## amorphous Ga-Zn mixed oxide with a molar Ga-to-Zn ratio of 1:5, Zn atom (with a share of the trapped electrons; neighbours O at 1.87 Å; nearest metal Zn at 2.45 Å; 3.75 Å from the defect) at an O vacancy holding one H (charge -1; as H on metal; the missing O was bonded to 2 Ga and 1 Zn; nearest metals Ga at 1.6 Å, Zn at 2.0 Å, Ga at 2.9 Å, Zn at 3.0 Å and Zn at 3.3 Å)
LAK on r²SCAN geometries results
remark: such values missed their lab check; a learned potential made the glass; metals trap two of the electrons, and in HSE06 such forms are almost never as stable as charge +1
QCC C_Q for Zn-67: -51.1 MHz
η_Q: 0.10